Calculated properties

PBEsol run on monoclinic Ga₂AlInO₆ (Pm), 2 + 2 superlattice finished: mean distance from Al to its 4 nearest neighbours = 1.860 Å, mean distance from In to its 4 nearest neighbours = 2.059 Å
PBE run on triclinic In₂AlGaP₂As₂ (P1), 2 + 2 superlattice finished: mean distance from Al to its 4 nearest neighbours = 2.475 Å
LDA run on AlGaAsSb (Pm), 3 + 3 superlattice finished: mean distance from Al to its 4 nearest neighbours = 2.550 Å, mean distance from Ga to its 4 nearest neighbours = 2.538 Å
PBEsol run on monoclinic Al₃P₂As (Cm) finished: mean distance from Al to its 4 nearest neighbours = 2.399 Å
PBE run on monoclinic InAlPAs (Pm) finished: mean distance from Al to its 4 nearest neighbours = 2.475 Å